Simulation summary

ordered ZnSe0.5Te0.5 [Amm2]; DFT-PBE (remark: without LO-TO splitting); maximum zone-center phonon frequency (no LO-TO splitting) 186 cm⁻¹